Simulation summary

MgHg3SeTe3 [R3m], -0.8% biaxial strain in the (0001) plane by SOGGA => lowest optical phonon at the zone centre (negative if imaginary) 16.50 cm⁻¹
SrCaNI [P-3m1], -1.5% biaxial strain in the (0001) plane by DFT-r2SCAN => volume 24.3 Å³/atom
CuInSiS4 [I-4] by DFT-PBEsol => computed smallest direct gap 1.531 eV
OsLiF₆ [P312, trigonal] by GAM (remark: without LO-TO splitting) => highest zone-center phonon 640 cm-1
Mg6SnAl [P4/mmm], on the lattice of Mg6GaAl by DFT-r2SCAN => mean distance to the nearest neighbour 3.031 Å, mean distance from the Sn site to its 12 nearest neighbours 3.098 Å
InB3P4 [R3m], at 10 GPa by DFT (LDA) => density of states within about 0.2 eV of the Fermi level 0.152 states/eV per atom
Ag₂LaGeSi [I4mm, tetragonal] by DFT-HSE06 => bulk modulus 90 GPa
CdBe₄S₅ [I-4m2, tetragonal] by TASK => computed band gap 4.09 eV
Cd₂MgTe₃ [Cmc2₁, orthorhombic], -0.75% uniaxial strain along [001] by DFT-r2SCAN => lowest optical phonon at the zone centre (negative if imaginary) 30.77 cm⁻¹, mean electronic relative permittivity 6.345, long-wavelength refractive index (mean over directions) 2.519
Ta4Cr3 [I4/mmm], on the lattice of Ta4Mo3 by DFT-PBEsol (remark: without LO-TO splitting) => highest zone-center phonon 240 cm-1
Mg4LaAg [P4/mmm] by MACE-MPA-0 (machine-learned potential) => lowest optical phonon at the zone centre (negative if imaginary) 56.82 cm⁻¹
PbTiSr₂O₆ [C2/m, monoclinic] by DFT-PBEsol => bulk modulus 149 GPa
GaIn₃Sb₄ [P-4m2, tetragonal] by vdW-DF2 => lowest optical phonon at the zone centre (negative if imaginary) 29.71 cm⁻¹
chalcopyrite CGSe, +1.6% uniaxial strain along [100], other dimensions held by DD-RSH-CAM => computed band gap 1.71 eV [experiment: unstrained CuGaSe2 (I-42d): band gap = 1.6 eV]
SrBaAsI [R3m, rhombohedral], +1.6% biaxial strain in the (11-20) plane, other dimensions held by MACE-MPA-0 (machine-learned potential) (remark: without LO-TO splitting) => highest zone-center phonon 134 cm-1
SnMgPb₂Te₄ [R3m, rhombohedral] by PET-MAD-S 1.6 (machine-learned potential) => shear modulus (Hill average) 20.38 GPa, Young's modulus (Hill average) 52.25 GPa, elastic constant C11 62.53 GPa, elastic constant C12 26.01 GPa, elastic constant C13 30.17 GPa, elastic constant C33 61.21 GPa